Computed values

At the DFT-PBE level, InGa3Al2N6 (Cm) shows a hole effective mass m_h* harmonically averaged over directions of 0.586 m0.